Calculated properties

## Sc4CS3 (space group I4/mmm)
HSE06 results
density of states within about 0.4 eV of the Fermi level: 0.286 states/eV per atom

## Hf2Cr3Si (space group P6_3/mmc, hexagonal), substitutional Nb on the Hf site (Nb_{Hf}), 1 out of 12
SOGGA results
density of states within about 0.4 eV of the Fermi level: 0.886 states/eV per atom